First-principles data

With LDA, we obtain for antipolar orthorhombic (Pbca) Hf0.5Zr0.5O2 with Sr on 3.12% of the cation sites and compensating vacancies on 1.56% of the O sites (clamped to the polar phase's (001) plane at -1% biaxial strain, in its own lowest orientation, one quasi-random Zr16Hf15SrO63 cell) (remark: not checked against measurements) an energy relative to the polar orthorhombic Pca2_1 film of -18.8 meV per formula unit.
With HSE06 on r2SCAN+rVV10 geometries, we obtain for tetragonal (P42/nmc) HfO2 with Sc on 6.25% of the cation sites and compensating vacancies on 1.56% of the O sites (clamped to the polar phase's (001) plane at 0% biaxial strain, in its own lowest orientation, one quasi-random Hf30Sc2O63 cell) (remark: the same calculation in r2SCAN+rVV10 missed its lab check; the tetragonal cell is distorted, and is tetragonal only on average) an energy relative to the polar orthorhombic Pca2_1 film of 50.2 meV per formula unit.
With LDA, we obtain for Hf0.5Zr0.5O2:(Y,Ta) in the polar Pca2₁ phase, on 6.25% and 6.25% of cation sites respectively (clamped to the polar phase's (001) plane at +2% biaxial strain, in its own lowest orientation, one quasi-random Hf14Zr14Y2Ta2O64 cell) (remark: not checked against measurements) an energy relative to the polar orthorhombic Pca2_1 film of -10.2 meV per formula unit.
With LDA, we obtain for antipolar Pbca-Hf0.5Zr0.5O2 with 3.12% of the host cations replaced by barium and 1.56% of the oxygen sites left vacant to compensate (clamped to the polar phase's (001) plane at +1% biaxial strain, in its own lowest orientation, one quasi-random Zr16Hf15BaO63 cell) (remark: not checked against measurements) an energy relative to the polar orthorhombic Pca2_1 film of -21.0 meV per formula unit.